Computed values

| Formula | Space group | Method | Result |
|---|---|---|---|
| Bi2S6O21 | P-1 | HSE06 | calculated direct band gap 5.99 eV; bandgap calculated with spin–orbit coupling (SOC) 4.77 eV; calculated SOC-corrected minimum direct gap 4.77 eV |
| RaCrS<sub>2</sub> | P4/nmm | HSE06 | calculated direct band gap 1.16 eV |